{"formula": "2H-MoSe2", "sg": "P63/mmc", "xc": "vdW-DF3-opt2", "ΔHf [eV/atom]": -0.68, "experimental value": "formation enthalpy -234.4 kJ/mol (298 K, fluorine combustion calorimetry)"}
{"formula": "orthorhombic TiNiSi", "sg": "#62", "case": "(210) face, slab: large", "xc": "BEEF-vdW, on RPBE's structures", "adsorption energy ΔE_ads of OH calculated with the BEEF-vdW functional [eV]": -1.06}